Computed values

Within TM, HfSnS4 (No. 65) is found to have a formation energy from the elements of -1.0 eV per atom. Ti2Sn (No. 65) was studied in r²SCAN+rVV10, where its formation energy from the elements equals -0.4 eV per atom. Within AM05, CoNiAs (No. 189) is found to have a theoretical band gap of 0.0 eV. Within TM, Zr2PdAu (No. 225) is found to have a formation energy from the elements of -0.5 eV per atom. Within r²SCAN, zinc metatitanate (No. 2) (+2% biaxial strain in the (001) plane) is found to have an a of 5.568 Å, a unit cell dimension b of 5.603 Å, a c-axis lattice parameter of 5.689 Å, a ρ of 3.729 g/cm3, an average nearest-neighbor distance of 1.848 Å and a shortest O–X distance (X in the first shell) of 1.758 Å. As measured, unstrained ZnTiO3 (R-3) has a density of 5.16 g/cm³. Pd3Cu (No. 221) was studied in vdW-DF2, where its incompressibility equals 117 GPa. Within PBEsol+SOC, Sr2VWO6 (No. 225) (remark: not the ground state) is found to have a net spin moment of 0.1 Bohr magnetons per atom. YLuO2H2 (No. 115) was studied in MS1, where its harmonic mean of the directional hole effective masses equals 1.552 m₀. Within r²SCAN+rVV10, Pt3Zn (No. 187) is found to have a formation energy from the elements of -0.3 eV per atom. Within HSEsol+SOC, ZnSb2 (Immm) is found to have a near-Fermi-level density of states (DOS, window half-width ≈ 0.2 eV) of 0.451 states/eV per atom. ScInS3 (P21/m) (-0.75% uniaxial strain along [010]) was studied in optB86b-vdW, where its theoretical minimum direct band gap equals 1.818 eV. Within PBEsol, cubic perovskite cesium magnesium trichloride is found to have an average volume per atom of 25 Å^3/atom.